compound, space group, method, remark, ΔH_mix relative to Sn3GeTe4 (P4/mmm) and Sn3GeSe4 (P4/mmm) [meV per atom]
Sn6Ge2TeSe7, I4/mmm, DFT (PBEsol), doubtful: the cell and its end members may not have kept one structure, -1.464
ordered Sn0.75Ge0.25Te0.375Se0.625, "I4/mmm, #139", DFT (r2SCAN), doubtful: the cell and its end members may not have kept one structure, 12.65